DFT results

Crystal & Symmetry & Case & Theory & Density of electronic states g(E) within roughly 0.2 eV on either side of the Fermi level [states/eV per atom] \\
\hline
RbGeO & I4/mmm, tetragonal & pressure: 1 GPa & r2SCAN & 0.167 \\